Computed values

| crystal | case | method | remark | result |
|---|---|---|---|---|
| a-InGaZnO (In:Ga:Zn = 2:1:1) | O atom (bonded to 2 In and 1 Zn; to 2 In and 2 Zn without the defect; 3.30 Å from the defect) at an O vacancy (charge +2; the missing O was bonded to 1 In, 1 Ga and 2 Zn; nearest metals Zn at 1.9 Å, In at 2.4 Å, Zn at 2.8 Å, Ga at 2.8 Å and Ga at 3.6 Å) | HSE06 on r²SCAN geometries | such values missed their lab check; a learned potential made the glass; includes a lasting rearrangement of the glass | ¹⁷O quadrupolar coupling constant C_Q 3.16 MHz |
| Al(CH₃)₂Cl₂* → Al(CH₃)Cl₂* + CH₃* on Al-terminated Al₃Ti(110) | - | harmonic transition-state theory on r²SCAN+rVV10//rev-vdW-DF2 | the same calculation in rev-vdW-DF2 missed its lab check on barriers | log10 of the rate constant of the forward reaction in s⁻¹ at 200 °C 1.5; log10 of the rate constant of the forward reaction in s⁻¹ at 300 °C 3.5; log10 of the rate constant of the forward reaction in s⁻¹ at 400 °C 5.0; log10 of the site-normalized backward rate constant in s⁻¹ at unit coverages, 300 °C -0.2 |